Calculated properties

TiRuGa (P-62m)
functional: r²SCAN+SOC
mean density of states in a window of roughly ±0.2 eV centred on E$_{F}$: 0.302 states/eV per atom

Al$_{2}$Pt$_{5}$Gd (I4/mmm, tetragonal)
functional: DFT (LDA)
mean density of states in a window of roughly ±0.2 eV centred on E$_{F}$: 0.231 states/eV per atom
spin polarization near E$_{F}$: -4.22 %
largest local spin magnetic moment μ$_{spin}$: 6.924 Bohr magnetons

Zr5Te (Cmmm), at 8 GPa
functional: rMS-RPBEl
mean density of states in a window of roughly ±0.2 eV centred on E$_{F}$: 1.177 states/eV per atom

MgY2Cu (P4mm)
functional: LDA+SOC
mean density of states in a window of roughly ±0.2 eV centred on E$_{F}$: 1.308 states/eV per atom

SnPt$_{2}$Rh (P4/mmm, tetragonal), +1.2% uniaxial strain along [110]
functional: r²SCAN-L
mean density of states in a window of roughly ±0.2 eV centred on E$_{F}$: 0.690 states/eV per atom
Fermi velocity averaged over the Fermi surface: 2.854 10⁵ m/s

RhIr$_{2}$Fe (I$\bar{4}$m2, tetragonal)
functional: LDA (VWN)
mean density of states in a window of roughly ±0.2 eV centred on E$_{F}$: 1.157 states/eV per atom
Fermi velocity averaged over the Fermi surface: 3.442 10⁵ m/s
spin polarization near E$_{F}$: 1.47 %
largest local spin magnetic moment μ$_{spin}$: 2.458 Bohr magnetons

Ni$_{2}$LaAlAs$_{2}$ (P$\bar{3}$m1, trigonal)
functional: MS0
mean density of states in a window of roughly ±0.2 eV centred on E$_{F}$: 0.132 states/eV per atom

Ru$_{3}$Ta$_{2}$La (P4/mmm, tetragonal)
functional: hybrid DFT (HSE06)
mean density of states in a window of roughly ±0.2 eV centred on E$_{F}$: 0.530 states/eV per atom

NiSi (Pmmn), +3% shear strain between [010] and [100]
functional: SCAN
mean density of states in a window of roughly ±0.2 eV centred on E$_{F}$: 0.258 states/eV per atom
Fermi velocity averaged over the Fermi surface: 6.033 10⁵ m/s
total energy per atom referenced to zero strain: 4.092 meV/atom
τ: 3.908 GPa

Au$_{2}$MgSc (P4/mmm, tetragonal)
functional: AM05
mean density of states in a window of roughly ±0.2 eV centred on E$_{F}$: 0.487 states/eV per atom

Ru$_{2}$LaP$_{2}$ (I4/mmm, tetragonal)
functional: DFT (r2SCAN)
remark: doubtful
mean density of states in a window of roughly ±0.2 eV centred on E$_{F}$: 0.525 states/eV per atom

gamma-titanium aluminide
functional: DFT (LDA)
mean density of states in a window of roughly ±0.2 eV centred on E$_{F}$: 0.934 states/eV per atom
Fermi velocity averaged over the Fermi surface: 3.616 10⁵ m/s
directionally averaged bare plasma frequency: 4.867 eV
free-carrier plasma energy in the ab plane: 5.042 eV
free-carrier plasma energy in the c direction: 4.494 eV
direction-averaged ρλ: 8.688 10⁻¹⁶ Ω m²

ordered YTe$_{0.5}$Se$_{0.5}$ (R3m, rhombohedral)
functional: DFT (r2SCAN)
mean density of states in a window of roughly ±0.2 eV centred on E$_{F}$: 0.183 states/eV per atom

CdAu$_{2}$GeSe$_{2}$Te$_{2}$ (Fmm2, orthorhombic), on the lattice of Ag2CdGeSe2Te2
functional: DFT (r2SCAN)
mean density of states in a window of roughly ±0.2 eV centred on E$_{F}$: 0.075 states/eV per atom

PtCo3Al4 (P4/mmm)
functional: mBEEF
mean density of states in a window of roughly ±0.2 eV centred on E$_{F}$: 0.267 states/eV per atom

Ga$_{2}$FeSi (P6$_{3}$/mmc, hexagonal), on the lattice of FeAl2Si
functional: PBEsol+SOC
mean density of states in a window of roughly ±0.2 eV centred on E$_{F}$: 0.385 states/eV per atom

MnHf$_{2}$N (Cmcm, orthorhombic)
functional: hybrid DFT (HSE06)
mean density of states in a window of roughly ±0.2 eV centred on E$_{F}$: 0.323 states/eV per atom
spin polarization near E$_{F}$: -21.84 %
largest local spin magnetic moment μ$_{spin}$: 4.226 Bohr magnetons

SnY$_{2}$S (R$\bar{3}$m, rhombohedral)
functional: hybrid DFT (HSE06)
mean density of states in a window of roughly ±0.2 eV centred on E$_{F}$: 0.613 states/eV per atom
Fermi velocity averaged over the Fermi surface: 4.136 10⁵ m/s
elastic stiffness constant C$_{11}$: 76.29 GPa
elastic stiffness constant C$_{12}$: 53.92 GPa
elastic stiffness constant C$_{13}$: 84.70 GPa
elastic stiffness constant C$_{33}$: 101.2 GPa

Zr3Au2Ga (P4/mmm)
functional: DFT (PBEsol)
mean density of states in a window of roughly ±0.2 eV centred on E$_{F}$: 0.797 states/eV per atom
shear modulus (VRH average): 49.81 GPa
E$_{VRH}$: 133.1 GPa
elastic stiffness constant C$_{11}$: 164.0 GPa
elastic stiffness constant C$_{12}$: 106.9 GPa
elastic stiffness constant C$_{13}$: 119.8 GPa

Pb2GeSi7 (Imm2)
functional: DFT (r2SCAN)
mean density of states in a window of roughly ±0.2 eV centred on E$_{F}$: 0.044 states/eV per atom
shear modulus (VRH average): 46.87 GPa
E$_{VRH}$: 115.7 GPa
VRH Poisson's ratio: 0.234
speed of sound (longitudinal, polycrystalline): 5.309 km s⁻¹
shear sound speed (polycrystalline): 3.127 km s⁻¹

InLuY$_{2}$Mg$_{2}$ (P$\bar{3}$m1, trigonal), -1.5% biaxial strain in the (0001) plane
functional: DFT (r2SCAN)
mean density of states in a window of roughly ±0.2 eV centred on E$_{F}$: 0.710 states/eV per atom
total energy per atom referenced to zero strain: 5.330 meV/atom
average in-plane stress (tensile positive): -2.241 GPa

Cu2Sb-type manganese aluminum germanide (P4/nmm, tetragonal), -2% uniaxial strain along [001]
functional: PBEsol+SOC
mean density of states in a window of roughly ±0.2 eV centred on E$_{F}$: 0.532 states/eV per atom
largest local spin magnetic moment μ$_{spin}$: 2.027 Bohr magnetons
magnitude of the largest atomic orbital magnetic moment: 0.023 Bohr magnetons
experiment: unstrained MnAlGe (Cu2Sb type, P4/nmm): ordered moment 1.7 μB (for Mn, M(I) site)

ZnCu$_{2}$Au (P4/mmm, tetragonal)
functional: DFT (r2SCAN)
mean density of states in a window of roughly ±0.2 eV centred on E$_{F}$: 0.288 states/eV per atom
Fermi velocity averaged over the Fermi surface: 9.655 10⁵ m/s
directionally averaged bare plasma frequency: 8.453 eV
free-carrier plasma energy in the ab plane: 8.620 eV
free-carrier plasma energy in the c direction: 8.108 eV
direction-averaged ρλ: 7.942 10⁻¹⁶ Ω m²

Cu2GeS3 (Imm2), +2.4% uniaxial strain along [001]
functional: DFT (PBEsol)
mean density of states in a window of roughly ±0.2 eV centred on E$_{F}$: 0.088 states/eV per atom
total energy per atom referenced to zero strain: 1.822 meV/atom
uniaxial stress σ (positive in tension): 1.393 GPa